the RPA on two polymorphs (on r2SCAN's orbitals) gives 2H-WTe2 [P63/mmc] an E_RPA − E_RPA(other polymorph) of -1 meV/atom.
the RPA on two polymorphs (on r2SCAN's orbitals) gives PtGa [P213] an E_RPA − E_RPA(other polymorph) of -27 meV/atom.
the RPA on two polymorphs (on r2SCAN's orbitals) predicts that Al2Si2O7 [P-1] has an E_RPA − E_RPA(other polymorph) of 99 meV/atom.
the RPA on two polymorphs (on r2SCAN's orbitals) gives BaNi2Ge2 [I4/mmm] an E_RPA − E_RPA(other polymorph) of 31 meV/atom.